Si(100)-(2×1), with one H on each dimer atom, reaction Si-H* + Si2Cl6 → Si-Cl* + SiH(SiCl3)Cl2 (ligand's swap with surface hydrogen; SiCl3 = trichlorosilyl), 1.18 nm² cell by RPBE//r2SCAN+rVV10 (remark: not checked against measurements) => E_a (from the adsorbed state) 1.51 eV, E(TS) − E(separated reactants) 2.07 eV, E_a,rev (from adsorbed products) 1.76 eV, effective barrier with desorption included (largest climb from any state to a later one along the reaction path) 2.07 eV
amorphous SiO2 with 4.1 F per nm², etch step (*O)2SiF2 + H(g) → (*O)SiHF2 + *O• (H• breaking the Si-O back bond, from the Si side), at a site with one Si that starts bonded to F at 1.56, F at 1.58, O at 1.60 and O at 1.61 Å, whose 1.60 Å bond breaks, 1.45 nm² cell by HSE06-D3(BJ)//r2SCAN+rVV10 with a CCSD(T) cluster correction (remark: this method missed its lab check on barriers; a lower path may exist; one patch of a glass that a learned potential made; one site of one small amorphous model; semilocal DFT tends to lower or remove radicals' barriers; the surface is metastable, as it has a lower form) => energy barrier from the adsorbed reactants to the transition state 2.84 eV, ΔE‡ measured from the separated reactants 2.84 eV, reverse barrier 0.79 eV, overall energy barrier (largest rise from any state to a later one) 2.84 eV